LiAgC2 (P-6m2), -1.5% biaxial strain in the (0001) plane | DFT (LDA) | calculated energy gap 1.23 eV
Li5MnPt6 (Immm) | PBEsol+DMFT (remark: not the ground state) | largest lasting magnetic moment of any d shell in the paramagnetic regime 3.940 μ_B | maximum short-time (τ = 0) d-shell moment 4.045 μ_B
Ag5Pt3 (P4/mmm) | WC (remark: doubtful) | DOS within ~0.2 eV of EF 0.741 states/eV per atom
Ga3In3P2Sb4 (Cm) | DFT-PBEsol | mean atomic volume 28.3 Å³ per atom
Fe3Ir8 (C2/m), +1.12% shear strain between [001] and [010] | DFT-PBEsol | net spin moment 0.63 Bohr magnetons per atom
brookite TiO2 (Pbca), +1.5% uniaxial strain along [100] | GFN1-xTB (tight binding) (remark: doubtful) | electron effective mass m* 2.84 mₑ [observed: unstrained TiO2 (anatase, I41/amd): electron mass = 1 m_e (smallest effective mass, slightly oxygen-deficient)]
AuBiO2 (P63/mmc) | DFT-HSE06 | calculated lowest direct band-gap energy E_dir 2.639 eV
Sn4Si7C (P3m1) | DFT (LDA) (remark: doubtful: it includes the strain energy of another functional's geometry) | E_f 0.43 eV/atom
ordered Ga0.2Al0.8P0.2Sb0.8 (R3m) | DFT-r2SCAN | electron effective mass m* 0.14 mₑ
Hf2OTi (Cc) | optB86b-vdW | DOS within ~0.2 eV of EF 0.429 states/eV per atom
Sr2Au2CoO2Se2 (I4/mmm) | DFT-HSE06 | net spin moment 0.32 Bohr magnetons per atom
MnPtO3 (R-3) | DFT-r2SCAN | maximum local spin moment 4.401 μ_B
Re4Ta2W (C2/m) | HSE12s | calculated energy gap 0.00 eV
Ca2IrGaO6 (C2/m), +1.5% biaxial strain in the (010) plane | DFT-r2SCAN | longest center-to-vertex distance in the Ir coordination polyhedron 2.004 angstrom | strain along the (010) plane normal -1.393 %
ordered CdSe0.5S0.5 (Pmc21) | G0W0+BSE | median energy of optical transitions 4.216 eV
C12H20CoN2O12 (C2/m), at 1.5 GPa | rVV10 | longest center-to-vertex distance in the C coordination polyhedron 1.503 angstrom | volume change -6.445 %
Ba2WInO6 (Fm-3m), on the lattice of Ba2WAlO6 | PET-MAD-S 1.6 (machine-learned potential) | G_Hill 123.8 GPa | Hill Young's modulus EH 322.3 GPa | elastic stiffness constant C11 490.4 GPa | elastic stiffness constant C12 161.9 GPa | elastic stiffness constant C44 102.3 GPa | Poisson's ratio (Hill) 0.302
LiAgSr2Te2F2 (P-4m2) | DFT-PBEsol | hole conductivity effective mass (directional harmonic mean) 0.458 mₑ | G_Hill 24.54 GPa | Hill Young's modulus EH 63.03 GPa | elastic stiffness constant C11 91.97 GPa | elastic stiffness constant C12 26.62 GPa
AlSbSn (P-3m1) | DFT-HSE06 (remark: doubtful: it includes the strain energy of another functional's geometry) | E_f -0.07 eV/atom
O12Sc6W (R-3) | DFT-r2SCAN (remark: doubtful) | electron effective mass m* 4.66 mₑ
C2Ge2TaTi3 (Pmm2), -1.6% uniaxial strain along [001] | DFT-r2SCAN | optical reflectance for 589 nm light 47.49 % | n at 589 nm 3.618 | imaginary part of the refractive index at 589 nm 2.497 | n at 193 nm 1.663 | imaginary part of the refractive index at 193 nm 2.449
RhCo2Ni (Pmm2) | DFT-PBEsol | E_f 0.04 eV/atom
K3VTe4 (I-43m) | DFT-PBEsol | E_f -0.66 eV/atom
HfTe3 (hafnium tritelluride) (P4/nmm) | SG4 | E_f -0.31 eV/atom